Computed values

Formula & Space group & Method & V/N [Å^3/atom] \\
\hline
CsPr3Ru6Ir2Si6Sb2 & P-4m2 & DFT (r2SCAN) & 20.1 \\